monoclinic AlAsGaSb (Pm), neutral antimony vacancy (VSb) (site 2 of 2), relative to the pure elements, supercell of 32 atoms by DFT-LDA → energy of formation 2.15 eV
tetragonal Al₈CoCuRu₂ (P4/mmm), neutral nitrogen interstitial defect (Nᵢ), relative to the pure elements, supercell of 24 atoms by r²SCAN → energy of formation -0.59 eV
monoclinic ordered Sn₀.₂Ge₀.₈Te (Cm), neutral germanium-on-tellurium antisite defect (GeTe) (site 4 of 5), relative to the pure elements, supercell of 30 atoms by GGA-PBE (remark: doubtful: it includes the strain energy of another functional's geometry) → energy of formation 1.12 eV
monoclinic ordered Si₀.₅Ge₀.₄₃₇₅Sn₀.₀₆₂₅ (Cm), neutral tin-on-silicon antisite defect (SnSi) (site 5 of 8), relative to the pure elements, supercell of 48 atoms by GGA-PBEsol (remark: doubtful: it includes the strain energy of another functional's geometry) → energy of formation 0.12 eV
orthorhombic ordered Zn₀.₇₅Cd₀.₂₅As₂ (C222), neutral cadmium-on-zinc antisite defect (CdZn) (site 2 of 2), relative to the pure elements, supercell of 24 atoms by GGA-PBEsol → energy of formation 0.16 eV
WSeTe, neutral Te-on-Se antisite in a sheet, 36-atom cell, from the pure elements by GGA-PBE → energy of formation 0.62 eV
monoclinic Ga₂InP₃ (P2₁), neutral indium vacancy (VIn), relative to the pure elements, supercell of 24 atoms by vdW-DF-cx (remark: doubtful: it includes the strain energy of another functional's geometry) → energy of formation 3.59 eV
monoclinic Ge₄SSeTe₂ (Pm), neutral selenium interstitial (Seᵢ), -1.5% biaxial epitaxial strain on (010) (ordered-phase indexing), 32-atom simulation cell, elemental phases as reference by PET-OMat-S (machine-learned potential) → energy of formation 1.21 eV
monoclinic LuO₈ScTa₂ (P2), neutral tantalum interstitial (Taᵢ), relative to the pure elements, supercell of 24 atoms by GGA-PBEsol → energy of formation 3.95 eV
rock-salt LaAs (Fm-3m), neutral As vacancy, 54-atom cell, As-rich by MACE-MPA-0 (machine-learned potential) → energy of formation 2.67 eV
SnSi3 (R-3m), neutral Si vacancy (next to 1 Si and 3 Sn), 32-atom cell, Si-rich by GGA-PBEsol → energy of formation 1.09 eV
1T-NbS₂, neutral sulfur interstitial (Sᵢ), (0001) biaxial strain ε = +1%, 27-atom cell, Nb-rich limit by DFT-LDA (remark: doubtful: it includes the strain energy of another functional's geometry) → energy of formation 3.48 eV